Calculated properties

When solid Sr(C13H25N2)2 (C13H25N2 has SMILES CC(=CC(C)=NC(C)(C)C)[N-]C(C)(C)C) (molecular crystal, space group P21/c, 4 formula units per primitive cell) is calculated with rev-vdW-DF2, the ρ_calc is 1.193 g cm⁻³ and the lattice constant along the unique axis is 11.408 Å.

When In impurity in hexagonal MoP in P6̄m2 (rich limits set by the pure elements or spontaneous vacancies, ignoring other compounds) is calculated with RPBE on r2SCAN geometries (remark: not checked against measurements), the Q_int (equilibrium, Mo-rich, from the most stable site) is 7.57 eV and the Q_int (equilibrium, P-rich, from the most stable site) is 6.95 eV.

We ran r2SCAN+rVV10//rev-vdW-DF2 on the fragmentation of adsorbed SiF₂N(CH₃)₂ into N(CH₃)₂ and SiF₂ adspecies on Si-terminated Mo₅Si₃(110) (remark: the same calculation in rev-vdW-DF2 missed its lab check) and found that its Ea from the adsorbed reactant is 0.87 eV.

When the ligand transfer F* + BCl3 → Cl* + BFCl2, which hands Cl to a top Sn atom (originally bonded to 6 F; already with 2 Cl in place of as many F) on SnF₄(001) (1.65 nm² cell) is calculated with RPBE//r2SCAN+rVV10 (remark: not checked against measurements; includes a rearrangement after desorption; the product has a lower form), the desorption energy of the volatile product is -1.37 eV.

When gaseous Si(nPr)(OMe)2 (name: dimethoxo(propyl)silicon) is calculated with binary-encounter-Bethe (BEB) theory on G0W0 levels//ωB97X-D3(BJ) (remark: not checked against measurements), the total electron-impact ionization cross section Q_ion(50 eV) is 20.4 Å², the total electron-impact ionization cross section Q_ion(70 eV) is 21.8 Å², the total electron-impact ionization cross section Q_ion(100 eV) is 21.3 Å², the total electron-impact ionization cross section Q_ion(200 eV) is 17.0 Å², the total electron-impact ionization cross section Q_ion(500 eV) is 9.99 Å² and the total electron-impact ionization cross section Q_ion(1000 eV) is 6.06 Å².

When the reaction Al(EtCp)(CH3)2* → Al(CH3)2* + (EtCp)* on Al-terminated Ni2Al3(10-11) is calculated with harmonic transition-state theory on optB88-vdW//rev-vdW-DF2 (remark: the same calculation in rev-vdW-DF2 missed its lab check on barriers), the log10 of the reverse rate constant in s⁻¹ at 300 °C, per site at unit coverages is 6.4 and the base-10 logarithm of the reactive sticking coefficient at 300 °C is 0.0.

When Zn(C₂H₅)₂ adsorbed on Ru(0001) precovered with 3.1 Me-amd per nm² (1.59 nm² cell, Me-amd: N,N'-dimethylacetamidinate) is calculated with optB88-vdW//rev-vdW-DF2 (remark: the same calculation in rev-vdW-DF2 missed its lab check on clean surfaces), the Ead (negative = bound) is -0.83 eV.

We ran DFT-r2SCAN on an unsupported nanowire of diameter 1.84 nm with its axis along [110], made of cubic TiN in Fm3̄m (84 atoms per repeat, as Ti42N42) (remark: magnetic here, unlike the bulk, perhaps spuriously) and found that its max. site magnetic moment is 0.57 μ_B, its min. on-site moment μ_min (negative if antiparallel to μ_max) is -0.51 μ_B and its Σμ_i over all atoms in the 84-atom cell is 0.31 μ_B.

We ran ωB97X-D3(BJ) on gaseous Cu(cod)I (cod: 1,5-cyclooctadiene) and found that its molecular dipole moment is 8.40 D.

When a Zn atom (bonded to 5 O; to 4 O without the defect; 1.55 Å from the defect) at an O vacancy with one H 3.7 Å away (charge +1; as H on metal; the missing O was bonded to 3 In and 1 Zn; the metals nearest to the vacant site are Zn at 1.6 Å, In at 2.1 Å, In at 2.6 Å, Zn at 3.0 Å and In at 3.0 Å) in In-Ga-Zn oxide (amorphous, 5:1:3 metal atomic ratio) is calculated with HSE06 on r2SCAN geometries (remark: such values missed their lab check; a learned potential made the glass; the sign means little, as η is near 1), the nuclear quadrupole coupling constant C_Q of ⁶⁷Zn is -6.9 MHz.

We ran optB88-vdW//rev-vdW-DF2 on SiH₃CH₃* splitting into CH₃* and SiH₃* on the (112) facet of tetragonal WSi₂, Si-terminated, with 8.0 Cl per nm² preadsorbed (1.24 nm² cell) (remark: the same calculation in rev-vdW-DF2 missed its lab check on clean surfaces' barriers; the surface itself rearranges; the layer rearranges into a lower form than its reference; the layer has a lower arrangement that the search missed; counts from the reactant's rearranged layer; the top may be too high, as its layer is in a higher form than the reactant's; may include a further rebuilding of the surface; only an estimate, as no saddle converged) and found that its Ea from the adsorbed reactant is 3.17 eV.

When the reaction OH(surface) + HF(g) → F(surface) + H2O(g) on hydroxylated MgO(111), with 13.1 bridging OH per nm², after replacing 3.3 OH per nm² by F (0.92 nm² cell) is calculated with RPBE//r2SCAN+rVV10 (remark: not checked against measurements), the mean differential reaction energy over the range from zero to this coverage is -1.01 eV and the average reaction energy from 1.1 per nm² to this coverage is -0.99 eV.

When interstitial O in amorphous In-Ga-Zn oxide (In:Ga:Zn = 3:2:1) (mean over sites) is calculated with HISS + transition-state theory with r2SCAN prefactors (remark: a learned potential made the glass; not checked against measurements; it may sooner change its charge at most sites; a lower hop is often missed), the log10 of the O-O bond-switching rate per second to another O pair over the lowest barrier, charge 0, T = 100 °C is -10.6, the log10 of the O-O bond-switching rate per second to another O pair over the lowest barrier, charge 0, T = 250 °C is -3.8 and the log10 of the O-O bond-switching rate per second to another O pair over the lowest barrier, charge 0, T = 400 °C is 0.0.

When CH3C(N)NC adsorbed on Al/Ru-terminated RuAl(110) is calculated with r2SCAN+rVV10//rev-vdW-DF2 (remark: the same calculation in rev-vdW-DF2 missed its lab check; the slab's lower magnetic state isn't used), the formation energy (gas-phase references: CH₄, NH₃, H₂) is 3.75 eV.

We ran HSE06 on r2SCAN+rVV10 geometries on tetragonal ZrO₂:La,Nb (P42/nmc, 6.25% La and 6.25% Nb relative to all cations) (clamped to the polar phase's (001) plane at 0% biaxial strain, in its own lowest orientation, one quasi-random Zr28La2Nb2O64 cell) (remark: not checked against measurements) and found that its theoretical electronic band gap (counting any defect levels) is 4.84 eV.

When monoclinic (P21/c) Hf0.5Zr0.5O2 with Mg on 3.12% of the cation sites and Ta on 6.25% of the cation sites (stress-free, one quasi-random Zr15Hf14Ta2MgO64 cell) is calculated with r2SCAN+rVV10, the β is 99.2 ° and the unit-cell volume per cation site is 34.39 Å3.